Calculated properties

* nickel iridium silicide (Ni₃IrSi₄) (P2₁/m), (210) face, without spin polarization: RPBE work function Φ 4.90 eV
* Ca7Bi3O2 (Cmmm), (010) surface: r²SCAN+rVV10 work function Φ 2.21 eV